Compound, Space group, Case, Method, Remark, Result
"hydroxylated monoclinic HfO2(-111), with 2.3 terminal OH and 2.3 bridging OH per nm²", -, "C atom (in C8H11O2Si; bonded to 3 H and O; one of 2 alike) of the adsorbed product of the step O-H* + SiPh(OMe)3 → O-SiPh(OMe)2* + MeOH, coverage 0.76 per nm²", PBEsol ΔSCF on r2SCAN+rVV10 geometries, not checked against measurements; the product may have lower forms, core-level C 1s binding-energy shift (relative to C bonded to 3 H and O in gaseous SiPh(OMe)3) -1.22 eV
substitutional O₂ at the Se site in a freestanding GaSe monolayer, -, -, HSE06, depends on the cell's size; such values missed their lab check, "(0/-) defect level above the top of the valence band 2.91 eV; (0/-) defect level below the bottom of the conduction band -0.06 eV; Fermi-level position of the 0/-1 charge-state transition, with the vacuum level as zero -3.40 eV"
Hf₅ZnSb₃, "P6₃/mcm, No. 193", r2SCAN structure, LAK, -, "ρλ along the a axis at constant λ 27.5 ×10⁻¹⁶ Ω m²; ρ₀λ product along c (constant mean free path approximation) 24.5 ×10⁻¹⁶ Ω m²; resistivity scaling figure of merit ρλ (constant-λ approximation, from orientation-averaged σ) 26.4 ×10⁻¹⁶ Ω m²"
alpha-quartz SiO₂, -, "P_Si-P_Si complex, charge +1, spin 1/2, about C1 symmetry, nucleus: P with 4 O at 1.50 to 1.55 Å, part of the defect, 3.19 Å from the atom with the most spin", r2SCAN on HSE06 geometries, this charge is never the stable one; the isotropic part lacks core polarization, isotropic hfcc a(³¹P) 36.8 MHz; ³¹P anisotropic hyperfine coupling constant b (A∥ = a + 2b) 8.12 MHz
the gas-phase dissociative ionization e⁻ + SnEt2Cl2 → SnEt2Cl + Cl⁺ + 2 e⁻, -, -, ωB97M-V//ωB97X-D3(BJ), not checked against measurements, thermochemical threshold Eth(0 K) 17.07 eV
BaRh2Ge2, I4/mmm, r2SCAN structure, HSE06 + Boltzmann transport with a constant mean free path, the same calculation in r2SCAN missed its lab check; the mean Hall coefficient's sign depends on the scattering that is assumed, Hall carrier concentration nH at 295 K (from the magnitude of the mean RH) 2.83 ×10²² cm⁻³; Hall mobility per nanometre of carrier mean free path (T = 295 K) 0.675 cm² V⁻¹ s⁻¹
"hydrogen-covered Si(001)-(2×1) surface, apart from the reaction site, with one tin atom directly underneath that site", -, "reaction Si2H6(g) → SiH3* + SiH3* (dissociative adsorption) at the two atoms of one dimer (bare Si and bare Si), 2.36 nm² cell", r2SCAN+rVV10, -, "newly formed Si–Si bond length in the product (shorter of two) 2.33 angstrom; product r(Si–Si), max of 2 new bonds 2.35 angstrom"
"TiN (100), bare", -, "MoCl5 adsorbed on a full inhibitor layer of thiophene (bound by thiophene → C4H3S* + ½ H2; 3.9 per nm²), 1.78 nm² cell, gas at 10 Pa", transition-state theory on r2SCAN+rVV10, not checked against measurements; with estimated vibrations, "log10 θ_mol,eq (fractional, non-reactive) at 400 °C 0.0"
(001)-oriented monoclinic HfO₂ on amorphous SiO₂, -, O atom (bonded to 2 Hf at 2.05 to 2.09 Å and 1 La at 2.25 Å; bonded to the added La; 2.0 Å into the monoclinic HfO2 from the interface) at an O vacancy with 2 La in place of 2 Hf beside it (charge 0; 0.9 Å into the monoclinic HfO2 from the interface) in a stack, PBEsol ΔSCF on HSE06 geometries, atoms' shifts narrowly missed their lab check; one small model of the interface; includes a wider rearrangement of the stack, "XPS binding-energy shift of O 1s from the same atom's defect-free value -0.05 eV; O 1s binding-energy shift excluding final-state screening, vs. the same atom with no defect -0.01 eV; final-state relaxation contribution to the O 1s BE shift vs. the same atom with no defect -0.04 eV"
Sn at the coincidence-site interface formed by Cu(111) and wurtzite-type AlN(0001̄) with N termination, -, "substituting on the most open Cu site, one solute atom per 0.72 nm², matched at 13:9 surface cells, rotated by 13.9°, AlN strained by -2.2% and -2.2%", r²SCAN, "not checked against measurements; an idealized interface, with no sites tried inside the AlN", segregation energy ΔE_seg from a bulk Cu substitutional site (negative if bound) -0.79 eV
β-Ga₂O₃, -, "Cr_Ga center, charge +1, spin 1, on the Ga site with 6 O at a mean 2.00 Å, about Cs symmetry, nucleus: O with 2 Ga at 1.86 to 2.01 Å and 1 Cr at 1.88 Å, 1.88 Å from the atom with the most spin, mean of 2 alike", HSE06, -, ¹⁷O A_iso 2.17 MHz; anisotropic ¹⁷O hyperfine coupling constant b (A∥ = a + 2b) 2.33 MHz; eQV_zz/h at the ¹⁷O nucleus 4.14 MHz; quadrupolar asymmetry parameter ηQ 0.61; site spin magnetisation (Voronoi-cell integration) 0.006 electrons; l = 0 projected spin population in the atom's PAW sphere -0.001 electrons
Sc/P co-doped tetragonal Hf₀.₅Zr₀.₅O₂ (P42/nmc) with 3.12% Sc and 3.12% P on the cation sites, -, "stress-free, one quasi-random Hf15Zr15ScPO64 cell", PBEsol, not checked against measurements, smallest pseudocubic lattice constant 5.055 angstrom; intermediate pseudocubic lattice constant 5.056 angstrom; longest cell edge in the pseudocubic setting 5.160 angstrom
gaseous MgCp(SH), -, name: (cyclopentadienyl)(sulfanyl)magnesium, ωB97M-V//ωB97X-D3(BJ), not checked against measurements, vertical IE 8.94 eV; adiabatic IP 8.63 eV; AEA 0.18 eV; VDE (anion) 0.86 eV
amorphous InGaZnO₄ cooled from the melt at 3 K/ps, -, "Zn atom (bonded to 4 O; 3.73 Å from the defect) at an O vacancy holding one H (charge -1; as H on metal; the missing O was bonded to 1 In, 1 Ga and 2 Zn; nearest metals Ga at 1.2 Å, Ga at 1.7 Å, Ga at 2.8 Å, Zn at 3.0 Å and In at 3.3 Å)", r²SCAN, "not checked against measurements; a learned potential made the glass; it may ionize in a larger cell; metals trap two of the electrons, and in HSE06 such forms are almost never as stable as charge +1; without the cell's charged background, about 0.2 eV higher per unit of positive charge; with the core hole its sign may differ", "Zn 1s BE shift (initial state only) vs. mean Zn BE of the defect-free film 0.00 eV; Zn 1s BE shift (initial state only, same atom, defective minus pristine) -0.16 eV"
bare monoclinic ZrO2(-111), -, "surface Zr atom (bonded to 6 O, and to Cl of the adsorbate; 1.2 Å below the adsorbate-free surface's top heavy atom; one of 4 alike) beside the adsorbed product of the step HfCl4 → HfCl3* + Cl*, coverage 0.75 per nm²", HSE06 ΔSCF on r2SCAN+rVV10 geometries, "its lab check passed, but had no case like this; its calibration, in a metal, may not carry over; the product may have lower forms; less sure for a transition metal in a compound", "Zr 3d5/2 binding energy (referenced to the vacuum level of the adsorbate-free surface, calibrated to one measured line) 186.94 eV"
amorphous Al2O3 with 7.2 OH per nm², -, "inhibitor layer of butyl(dimethylamino)dimethylsilane (bound by SiMe2(nBu)(NMe2) + H* → SiC6H15* + C2H7N), 1.11 nm² cell", ωB97M-V//r2SCAN+rVV10, r2SCAN+rVV10 missed its lab check on layers' densities and losses; one patch of a glass that a learned potential made; the slab has a lower form, saturation coverage θ_sat (filled until no sites remain or further molecules gain over 0.5 eV less than the first) 2.7 molecules per nm²
CHCHCCH* dissociation into CHCHC* and CH* on Rh(111), -, -, harmonic transition-state theory on RPBE//rev-vdW-DF2, -, "log10 kf(200 °C) in s⁻¹ 0.4; log10 kf(300 °C) in s⁻¹ 2.6; log10 kf(400 °C) in s⁻¹ 4.2; log10 of the reverse rate coefficient in s⁻¹ per surface site at 300 °C, for unit coverages of the reacting species 1.4"
β-Si₃N₄(0001) with 6.0 NH₂/nm² and 6.0 NH/nm², -, "gain peak (mostly the rock of CH3 bonded to N) in the infrared difference spectrum (after less before, reacting groups only, field normal to the surface, 20 cm-1 line width) of the step N-H* + SiMe2(NMe2)2 → N-SiMe2(NMe2)* + HNMe2, 1.5 nm² cell", r2SCAN+rVV10, such values missed their lab check in r2SCAN+rVV10; the product may have lower forms, ν̃_harm 1293 cm⁻¹
"ZrCl4 adsorbed on Si(100)-(2×1), with one OH and one H on each dimer, and every OH on the same side of the row", -, "coverage 0.85 per nm², intact", r2SCAN+rVV10, -, deformation energy of the surface 0.26 eV; energy cost of distorting the adsorbate from its free geometry to its adsorbed geometry 0.54 eV; adsorbate-surface interaction energy relative to the deformed fragments -2.05 eV; nonlocal dispersion contribution to the adsorption energy -0.43 eV; change in zero-point vibrational energy on adsorption 0.02 eV; highest normal-mode wavenumber of the adsorbate in the harmonic approximation 381 cm⁻¹
decomposition of the MoCl adsorbate to Mo and Cl adatoms on silicon-terminated tetragonal MoSi₂(112), -, -, harmonic transition-state theory on RPBE//rev-vdW-DF2, -, "log10 kf(200 °C) in s⁻¹ 0.1; log10 kf(300 °C) in s⁻¹ 2.2; log10 kf(400 °C) in s⁻¹ 3.7; log10 of the reverse rate coefficient in s⁻¹ per surface site at 300 °C, for unit coverages of the reacting species 7.9"
amorphous SiO₂ sandwiched between TiN(001) electrodes with 1.7 additional O atoms/nm², -, Si atom (bonded to 4 O at 1.61 to 1.65 Å; 3.6 Å into the amorphous SiO2 from the electrode's outer plane) in a stack, r2SCAN ΔSCF, atoms' shifts narrowly missed their lab check; one small model of the interface; the oxide's binding energies are probably too high, "Si 2p XPS peak position in binding energy (EF = 0, calibrated to one measured peak) 103.24 eV"
zinc-blende InP, F-43m, "interstitial Mg, charge +2, no free-carrier scattering, 1e20 defects/cm³", PBEsol (partly with r2SCAN force constants) + T-matrix and Boltzmann transport, the same calculation in r2SCAN missed its lab check on dopants that give free carriers; the defect's scattering is probably a little low, mode-averaged phonon-defect scattering rate at 0.5 THz with only the interatomic force constants (IFCs) perturbed 0.019 ns⁻¹; mode-averaged phonon-defect scattering rate at 1 THz with only the interatomic force constants (IFCs) perturbed 0.71 ns⁻¹; mode-averaged phonon-defect scattering rate at 1.5 THz with only the interatomic force constants (IFCs) perturbed 20 ns⁻¹; mode-averaged phonon-defect scattering rate at 2 THz with only the interatomic force constants (IFCs) perturbed 72 ns⁻¹; mode-averaged phonon-defect scattering rate at 3 THz with only the interatomic force constants (IFCs) perturbed 30 ns⁻¹
ring-to-chain isomerization of adsorbed C6 on Al-terminated Al₃Ta(110), -, "chain-C6: a chain of bare carbon atoms, ring-C6: a ring of bare carbon atoms", rev-vdW-DF2, the surface itself rearranges, C–C distance at the transition state (breaking bond) 2.10 angstrom; TS imaginary mode frequency with a frozen slab (absolute value) 233 cm⁻¹; ΔZPE‡ (forward) -0.13 eV
ionization equilibrium [Fe(C₂O₄)(H₂O)₄]⁺ ⇌ H⁺ + [Fe(C₂O₄)(OH)(H₂O)₃] in aqueous media, -, "ligand, in any protonation state: oxalate", ωB97M-V/C-PCM//B3LYP-D4 with no outer waters and a literature proton hydration energy, the same calculation in ωB97M-V/SMD missed its lab check, pKa (25 °C) -5.5
Ce-doped monoclinic Hf₀.₅Zr₀.₅O₂ (P21/c) with 6.25% of cation sites substituted, -, "clamped to the polar phase's (001) plane at -1% biaxial strain, in its own lowest orientation, one quasi-random Hf15Zr15Ce2O64 cell", r2SCAN+rVV10, not checked against measurements, "εr^S (static, mean) 18.9; static εzz at fixed strain, z along the film normal, the long axis along z and the twofold axis normal to z 16.2; mean electronic dielectric constant 4.89; lowest principal static dielectric constant at constant strain 15.9; intermediate principal low-frequency dielectric constant at constant strain, ionic plus electronic 19.9; largest principal static εr at constant strain 20.9"
gas-phase reaction CH3C(CH3)2CH3 → CH3C(CH2)(CH3)CH3 + H, -, -, a collision-limit estimate on r2SCAN-D4//PBE0-D3(BJ) with Lindemann falloff, not checked against measurements, "log₁₀ kub (s⁻¹), upper bound at T = 300 °C and p(N₂) = 100 Pa -18.6"
"nitrogen incorporated in place of oxygen in an amorphous oxide of In, Ga and Zn in the atomic ratio 2:3:1", -, "at an O site originally bonded to Ga at 1.87 Å, In at 2.12 Å, In at 2.14 Å, Fermi level at the conduction band minimum, against ½N2 and ½O2", HSE06, "a learned potential made the glass; not checked against measurements, and a related check on crystals missed; one site in one model", formation energy at charge +1 5.22 eV; formation energy at charge -1 3.82 eV
3-layer MoS₂ with AbA BcB CaC stacking, -, "sites lettered from the bottom, anions in capitals, doped by two symmetric gates, carriers at 300 K, atoms held fixed", r2SCAN+rVV10, not checked against measurements, "layer-resolved hole fraction (layer 1 from the bottom, nh = 3×10¹³ cm⁻²) 0.20; layer-resolved hole fraction (layer 2 from the bottom, nh = 3×10¹³ cm⁻²) 0.51; layer-resolved hole fraction (layer 3 from the bottom, nh = 3×10¹³ cm⁻²) 0.30; layer-resolved hole fraction (layer 1 from the bottom, nh = 1×10¹³ cm⁻²) 0.17; layer-resolved hole fraction (layer 2 from the bottom, nh = 1×10¹³ cm⁻²) 0.55; layer-resolved hole fraction (layer 3 from the bottom, nh = 1×10¹³ cm⁻²) 0.28"
Al-rich 1/2[1 1̄ 1](1 0 0) APB in CsCl-type RuAl, -, -, PBEsol + Landauer transport, the same calculation in r2SCAN missed its lab check on pure metals' clean boundaries, AR 1.94 fΩ m²; mean electron reflectivity 71.2 %; Landauer–Büttiker conductance per unit area 0.3675 ×10¹⁵ S/m²
non-crystalline In-Ga oxide of metal composition In:Ga = 1:2, -, "O atom (bonded to 2 In and 2 Ga; 3.29 Å from the defect) at an O vacancy holding two H (charge +2; as one H on metal and a hydroxyl; the missing O was bonded to 1 In and 2 Ga; nearest metals Ga at 1.8 Å, In at 2.1 Å, Ga at 2.2 Å, In at 3.3 Å and Ga at 3.6 Å)", HSE06 on r2SCAN geometries, such values missed their lab check; a learned potential made the glass; the structure isn't a minimum in HSE06, nuclear quadrupole coupling constant C_Q of ¹⁷O -1.71 MHz
ZnO, -, "Zr_Zn center, charge +2, no free-carrier scattering, 1e20 defects/cm³, averaged over directions", HSE06 (partly with r2SCAN force constants) + T-matrix and Boltzmann transport, the same calculation in r2SCAN missed its lab check on dopants that give free carriers; the defect's scattering is probably a little low; the change in the bonds probably reaches beyond the atoms calculated, lattice thermal conductivity κL at 200 K 49.2 W m⁻¹ K⁻¹; lattice thermal conductivity κL at 400 K 25.5 W m⁻¹ K⁻¹; lattice thermal conductivity κL at 600 K 16.9 W m⁻¹ K⁻¹
amorphous Ga-Zn oxide (Ga:Zn = 1:1), -, "O atom (bonded to 2 Ga and 1 Zn at 1.82 to 1.98 Å) (the lower in coupling of 2 such), defect-free, quenched sample 2", r²SCAN, such values missed their lab check; a learned potential made the glass, nuclear quadrupole coupling constant C_Q of ¹⁷O 4.44 MHz; ηQ 0.55